First-principles data

According to r2SCAN shifted to the HSE06 gap, Na3DyBi2S6 (C2/m, monoclinic) has a refractive index at long wavelengths of 2.63, an electronic permittivity of 6.93, a refractive index at 589 nm of 2.86, a birefringence at long wavelengths of 0.209, a birefringence at 589 nm of 0.285 and a Abbe number of 9.0.
At the r2SCAN+rVV10 shifted to the HSE06 gap level, C24H28LiN8PrS4 (I-4, tetragonal) shows a refractive index at long wavelengths of 1.81, an electronic permittivity of 3.29, a refractive index at 589 nm of 1.88, a birefringence at long wavelengths of 0.131, a birefringence at 589 nm of 0.145 and a Abbe number of 17.
At the r2SCAN+U shifted to the HSE06 gap level, MgCrV(PO4)2F2 (P-1, triclinic) shows a refractive index at long wavelengths of 1.71, an electronic permittivity of 2.92, a refractive index at 589 nm of 1.74, a birefringence at long wavelengths of 0.128, a birefringence at 589 nm of 0.136 and a Abbe number of 32.
At the r2SCAN+U shifted to the HSE06 gap level, MgMn4Ta4Nb4O24 (P2) shows a refractive index at long wavelengths of 2.37, an electronic permittivity of 5.60, a refractive index at 589 nm of 1.99, a birefringence at long wavelengths of 0.292, a birefringence at 589 nm of 0.542 and an onset of direct absorption at 1 per μm of 1.36 eV.
According to r2SCAN shifted to the HSE06 gap + spin-orbit coupling, Sr3Ca4Sn4 (Immm, orthorhombic) has a refractive index at long wavelengths of 3.79, an electronic permittivity of 14.4, a refractive index at 589 nm of 4.31, a birefringence at long wavelengths of 0.573, a birefringence at 589 nm of 0.998 and an onset of direct absorption at 1 per μm of 0.57 eV.
At the r2SCAN+rVV10 shifted to the HSE06 gap level, FrK2Ag3Bi2 (R-3m, rhombohedral) shows a refractive index at long wavelengths of 3.07, an electronic permittivity of 9.45, a refractive index at 589 nm of 4.40, a birefringence at long wavelengths of 0.185, a birefringence at 589 nm of 1.191 and an onset of direct absorption at 1 per μm of 1.49 eV.
At the r2SCAN+rVV10 shifted to the HSE06 gap level, Bi4As2Se3 (P-3m1, trigonal) shows a refractive index at long wavelengths of 5.79, an electronic permittivity of 33.5, a refractive index at 589 nm of 6.44, a birefringence at long wavelengths of 0.462, a birefringence at 589 nm of 1.886 and an onset of direct absorption at 1 per μm of 0.93 eV.
According to r2SCAN shifted to the HSE06 gap + spin-orbit coupling, Na2LaBiSe4 (P2/m, monoclinic) has a refractive index at long wavelengths of 2.82, an electronic permittivity of 7.93, a refractive index at 589 nm of 3.50, a birefringence at long wavelengths of 0.242, a birefringence at 589 nm of 0.580 and an onset of direct absorption at 1 per μm of 2.07 eV.